Calculated properties

According to AM05, Sc$_{2}$Se$_{2}$Te (space group Immm) (+0.5% biaxial strain parallel to (100)) has a theoretical smallest direct gap of 1.154 eV.
According to optB88-vdW, AuKCsP (space group P2$_{1}$/m) has a volume of 31.4 Å³ per atom.